First-principles data

When a Cl-for-Al substitution in trigonal Al3Ni2 (No. 164) (Al sublattice, 2d sites) is calculated with r2SCAN meta-GGA, the defect relaxation volume (180-site supercell) is 7.0 Å3, the separation between the defect atom and its nearest Ni neighbour is 2.20 Å, the displacement of the Cl defect atom from its site center is 0.63 Å and the net atomic charge of the Cl defect atom from Bader analysis is -0.81 e.
When the reaction Sc(N(CH3)2)3(g) + 3 Al(CH3)3(g) + 3 H2(g) → Al3Sc(s) + 3 HCN(g) + 12 CH4(g) is calculated with r²SCAN+rVV10//rev-vdW-DF2 (remark: this method missed its lab check, putting depositions too far uphill), the ΔE_elec of reaction is -3.27 eV, the reaction free energy at 200 °C with each gas at 1 bar is -7.48 eV, the reaction free energy at 300 °C with each gas at 1 bar is -8.36 eV and the reaction free energy at 400 °C with each gas at 1 bar is -9.21 eV.
We ran r²SCAN with semicore states on a Zn atom (bonded to 4 O at 1.92 to 2.01 Å) in InGaZnO4 in a low-density amorphous state at 4.75 g/cm³ (defect-free, quenched sample 1) (remark: such values missed their lab check; a learned potential made the glass) and found that its nuclear quadrupole coupling constant C_Q of ⁶⁷Zn is 18.3 MHz.
We ran r²SCAN+rVV10 on halite-type Al0.67Sc0.33N with gadolinium replacing 16.7% of the host cations (stress-free, one quasi-random Al24Sc16Gd8N48 cell) (remark: not checked against measurements) and found that its a lattice parameter is 4.412 Å.
When gamma′-Ni3Al is calculated with rev-vdW-DF2, the highest phonon wavenumber, LO-TO splitting not included is 342 cm^-1, the ZPE is 0.041 eV per atom and the lattice vibrational entropy at T = 298 K per mol of formula units is 105.6 J/(mol K).
When YPd2Si (Pnma) (r2SCAN structure, axes c < b < a) is calculated with r2SCAN meta-GGA, the specific Sharvin conductance, (111) plane is 0.244 ×10¹⁵ S/m².
When CO on the fully Si–H terminated 4H-SiC(0001) surface (coverage 1.02 per nm², intact) is calculated with ωB97M-V//r²SCAN+rVV10 (remark: not checked against measurements), the binding energy to the surface (negative if bound) is -0.09 eV.
We ran CCSD(T)//PBE0-D3(BJ) on the gas-phase reaction YF2 → YF + F (remark: not checked against measurements) and found that its bond strength as the dissociation enthalpy at T = 298 K is 594.7 kJ mol⁻¹.
We ran rev-vdW-DF2 on r²SCAN+rVV10 geometries on the reaction Hf-O + H2O → Hf-OH + H-O of one molecule with one Hf-O bond in HfAl2O5 (amorphous) (lowest found in a search over such bonds) (remark: the same calculation in r2SCAN+rVV10 missed its lab check on reaction energies; a learned potential made the glass; the search is unsure in glasses with a metal; the attacked bond doesn't fully break) and found that its energy of the product minus that of the free molecule plus the empty glass is -1.27 eV.
We ran PBE0-D3(BJ) on r²SCAN+rVV10 geometries on the reaction Si-CH3 + CH3OH → Si-OCH3 + CH4 of one molecule with one Si-CH3 bond in a-SiCN:H with 39 at.% H (modeled as Si36N22C28H54) (lowest found in a search over such bonds) (remark: barely checked against measurements; the glass is a bond-switching model; probably about 0.2 eV too low, to judge by coupled cluster on molecules) and found that its barrier height ΔE‡ relative to the infinitely separated molecule and glass is 1.31 eV.
We ran r²SCAN+rVV10 on F atom adsorbed on the clean Nb(110) surface (coverage 0.81 per nm²) and found that its shortest F_ads–Nb_surf bond distance is 2.21 Å.
We ran scalar-relativistic LDA on a single gas-phase pair of neutral Ar and Tl atoms (lowest electronic state found, head-on collision, by centre-of-mass energy) (remark: not checked against measurements) and found that its distance of closest approach at 300 eV is 0.869 Å, its distance of closest approach at 1000 eV is 0.628 Å and its distance of closest approach at 3000 eV is 0.4397 Å.
We ran ωB97M-V//ωB97X-D3(BJ) on the gas-phase dissociation SiMe2(NHMe) → SiMe2 + NHMe (remark: not checked against measurements) and found that its ΔE_diss(0 K) is 3.03 eV.
We ran ωB97M-V/SMD//B3LYP-D4 with 12 explicit outer waters on the [VOF4(OH)]²⁻ anion in water (octahedral, singlet) and found that its net IAO charge on the outer-sphere waters is -0.41 e.
We ran LAK on r²SCAN geometries on an In atom (bonded to 5 O at 2.13 to 2.30 Å) in amorphous oxide of In and Zn in the atomic ratio 1:5 (defect-free, quenched sample 2) (remark: such values missed their lab check, which had only other elements; a learned potential made the glass) and found that its C_Q(¹¹⁵In) is 234 MHz.
We ran r2SCAN meta-GGA on an O atom (bonded to 1 In, 1 Ga and 1 Zn; 2.72 Å from the defect) at interstitial H (charge +1; as a hydroxyl; nearest metals Zn at 2.5 Å, In at 2.6 Å, In at 2.7 Å, In at 2.9 Å and In at 3.2 Å) in amorphous oxide with a metal composition of In:Ga:Zn = 2:1:1 (remark: not checked against measurements; a learned potential made the glass; without the cell's charged background, about 0.2 eV higher per unit of positive charge; with the core hole its sign may differ) and found that its initial-state ΔBE(O 1s) vs. the O mean in the defect-free film is -0.33 eV and its initial-state oxygen 1s core-electron binding energy minus that of the same atom without the defect is 0.20 eV.
When Zr5Sn3N (P6_3/mcm) (r2SCAN structure) is calculated with r²SCAN + Boltzmann transport with a constant mean free path (remark: this method missed its lab check), the 1/(e·abs(mean RH)) at 295 K is 0.933 ×10²² cm⁻³ and the μ_Hall/ℓ (T = 295 K, MFP ℓ in nm) is 2.61 cm²/Vs.
We ran r²SCAN ΔSCF on r²SCAN+rVV10 geometries on a surface Cu atom (bonded to 9 Cu, and to C of the adsorbate; level with the adsorbate-free surface's top heavy atom; one of 3 alike) beside reacted (3-dimethylaminopropyl)dimethylindium (split into C6H15InN (on Cu) and CH3 (on Cu)) on bare (111)-oriented copper surface (coverage 1.14 per nm²) (remark: its lab check passed, but had no case like this; other products may be lower) and found that its Cu 2p3/2 binding energy (referenced to the Fermi level, calibrated to one measured line) is 932.65 eV, its ΔEB(Cu 2p3/2) relative to the substrate line is -0.16 eV, its initial-state term of ΔEB(Cu 2p3/2) relative to the substrate line is -0.14 eV and its Cu 2p3/2 final-state shift vs. the substrate line is -0.02 eV.
We ran r2SCAN meta-GGA on defect complex of Sn_Ga and H near the interface of amorphous HfO2 on amorphous InGaZnO4 (2.9 Å into the amorphous InGaZnO4 from interface 1) (remark: one site in one model; not checked against measurements) and found that its energy gain on capture of a free H atom (positive if bound), Fermi level at the a-InGaZnO4 valence band maximum is 4.63 eV, its hydrogen binding energy (positive when bound, relative to the free atom) for a midgap Fermi level in amorphous InGaZnO4 is 3.88 eV and its energy required to remove the H atom to a free atom, with the Fermi level at the CBM of amorphous InGaZnO4 is 3.12 eV.
When the point defect Pb_Hf in HfO2 (Pca2_1) is calculated with r²SCAN with HSE06 band edges, the 0–0 transition energy for hole capture starting from charge state -1 is 3.09 eV, the Franck–Condon shift for hole capture at charge -1 is 1.00 eV, the mean phonon energy ħω for hole capture at q = -1 is 62 meV, the Huang–Rhys factor (lower bound) for hole capture in the -1 charge state is 16.1, the classical barrier height Eb for nonradiative h⁺ capture at q = -1 is 1.09 eV and the luminescence band width at 300 K for capture of a hole by the defect with charge -1 is 0.64 eV.
We ran LAK + Boltzmann transport on hcp Ru(10-10) roughened by a compact island of about half a monolayer of its own atoms (cut with its top layer 0.78 Å above the next, 92 Å² surface cell) (remark: the same calculation in r2SCAN missed its lab check) and found that its surface diffuseness 1 − p (0 = fully specular) is 0.848, its thickness-normalized surface resistivity contribution, Δρ·t per surface, thick film, current-direction average is 5.74 μΩ cm nm, its Δρ·d per surface, thick-film limit, I ∥ [1-210] is 7.80 μΩ cm nm and its Δρ·d per surface, thick-film limit, I ∥ [0001] is 3.67 μΩ cm nm.
When tricarbonyl(1,3-cyclohexadiene)ruthenium adsorbed on SiOCH, modeled as methylated amorphous SiO2 with 2.8 Si-CH3 and 1.4 OH per nm² (1.45 nm² cell) is calculated with transition-state theory on r²SCAN+rVV10 (remark: not checked against measurements; one patch of a glass that a learned potential made; the slab may have a lower form), the Arrhenius E_des for intact molecular desorption at 250 °C is 0.57 eV, the log10 of the pre-exponential for desorption of the adsorbed molecule without reaction, in s⁻¹, at 250 °C is 18.3, the log10(k_des/s⁻¹) for molecular desorption at 150 °C is 11.5 and the log10(k_des/s⁻¹) for molecular desorption at 250 °C is 12.8.
When SiH4* + F* → SiH3* + HF* on the Si-terminated (10-11) surface of hexagonal MoSi2 is calculated with rev-vdW-DF2 (remark: not checked against measurements), the reaction energy at infinite separation of the adsorbed species is 0.43 eV.
We ran r²SCAN+rVV10 on the short-circuited Ru(0001)/Pca2_1-Hf0.5Zr0.5O2(111)/Ru(0001) heterostructure (6 cation planes thick, ordered alloy, hcp Ru strained to fit the film, abrupt single-domain model, polarization counted from cubic fluorite, with 1/2 N added for each outermost cation at its top interface, polarized toward the top interface, at the interface that the polarization points toward) (remark: not checked against measurements) and found that its z(outermost O) − z(outermost cations) in the film (z pointing outward) is 0.95 Å.